DFT results

At the GGA-PBEsol level, a (11-20) film of ScYN2 (about 8 Å thick, with Al for the outermost Sc) shows an electron affinity of 2.0 eV.

According to DFT-LDA, wurtzite CdSe(10-10) surface [P6_3mc] (14.9 Å film) has an electron affinity of 4.9 eV. As measured, CdSe (hexagonal, P63mc) has an electron affinity of 4.95 eV.

According to MS2, the (10-10) surface of wurtzite CdTe [P63mc] (4.0 Å film) has an electron affinity of 3.4 eV. In experiments on CdTe (cubic, F-43m), the electron affinity is 4.28 eV.

According to HSE06@PBE, Al2GaN3(010) surface [Imm2] (9.4 Å film) has an electron affinity of 3.1 eV.

At the GGA-PBEsol level, Hg2CdS3(11-20) surface [P3m1] (4.2 Å film) shows an electron affinity of 4.2 eV.

According to GGA-PBE, trigonal Te(0001) surface (6.0 Å film) has an electron affinity of 5.2 eV. Measurements on Te (P3121) find an electron affinity of 4.6 eV.

According to GGA-PBE, Al2Sc3N5(010) surface [Immm] (4.4 Å film) has an electron affinity of 2.7 eV.

According to HSE06@PBE, AlGaAs2(010) surface [Cm] (10.1 Å film) has an electron affinity of 4.2 eV.

According to PBE0, neutral W_{Mo} in a sheet of MoWS4 (36-atom cell) has an electron affinity of 3.7 eV.

According to HSE06@PBE, WZ InP(10-10) surface (10.7 Å film) has an electron affinity of 3.7 eV. As measured, InP (cubic, F-43m) has an electron affinity of 4.4 eV.

According to DFT-LDA, TlKCl2(10-10) surface [P-3m1] (11.2 Å film) has an electron affinity of 2.9 eV.

At the DFT-LDA level, Ge(001) surface (7.2 Å film, hydrogen-capped) shows an electron affinity of 4.0 eV.

According to GGA-PBEsol, α-cristobalite GeO2(001) surface [P4_12_12] (7.3 Å film) has an electron affinity of 6.0 eV.

At the PW91 level, the (11-20) surface of CdHgS2 [P3m1] (6.2 Å film) shows an electron affinity of 4.2 eV.

At the rev-vdW-DF2 level, a freestanding sheet of SnZrTiS6 shows an electron affinity of 5.8 eV.

According to HSE06 hybrid DFT, the (11-20) surface of MgZn3S2Se2 [P3m1] (10.0 Å film) has an electron affinity of 3.3 eV.